Computed values

- the reactant complex of the gas-phase ligand exchange Cu(dmap)2 + SiH3N(CH3)2 → Cu(N(CH3)2)(dmap) + SiH3OCH(CH2N(CH3)2)(CH3), doublet; dmap: 1-dimethylamino-2-propoxide: ωB97M-V//ωB97X-D3(BJ) (remark: not checked against measurements) enthalpy at 298 K relative to the separated reactants -32.4 kJ/mol
- C-type yttrium(III) oxide, zirconium–oxygen defect pair (Zr_Y–O_i), charge 0, spin 1/2, on the Y site with 6 O at a mean 2.28 Å, about C1 symmetry, nucleus: Y with 6 O at 2.25 to 2.30 Å, 4.15 Å from the atom with the most spin: HSE06 hybrid DFT (remark: this charge is never the stable one) net spin on the atom (in its Voronoi cell) 0.004 electrons, net p spin on the atom (in its PAW sphere) 0.006 electrons, net d spin on the atom (in its PAW sphere) 0.003 electrons, net f spin on the atom (in its PAW sphere) 0.002 electrons